Calculated properties

the aqueous cleavage of the Si-Si bond of Si(OH)F-Si on an edge of a ten-atom cage cut from silicon and capped with H, as on a (100) face (a cluster model of silicon) by acid hydrolysis with H3O⁺, 3 further explicit waters, etchant at 1 mol/L, associative path
functional: PBE0-D3(BJ)/SMD//B3LYP-D4
remark: this method missed its lab check; probably too high, as the hydronium must stay beside the bond
G$_{rel}$ of the reactant complex (RC) at 25 °C, with the infinitely separated reactants set to zero: 22.1 kJ mol⁻¹
relative Gibbs energy of TS1 (Si-O formation, 25 °C, separated reactants taken as zero): 74.6 kJ mol⁻¹
G(first intermediate, adduct) − G(separated reactants) at 25 °C: 65.6 kJ mol⁻¹
ΔG of the second intermediate vs. separated reactants (adduct, 25 °C): 94.7 kJ mol⁻¹
ΔG of the third saddle point relative to separated reactants, breaking of the Si-Si bond, 25 °C: 121.7 kJ mol⁻¹
Gibbs free energy of intermediate 3 (bond cleaved, new group on the central atom) relative to the separated reactants at 25 °C: 110.6 kJ mol⁻¹